Calculated properties

Formula & Case & Functional & Largest C-Ru-F angle [degrees] \\
\hline
gaseous RuF(CO)3⁺ & singlet, cation of: tricarbonylfluororuthenium & ωB97X-D3(BJ) & 162 \\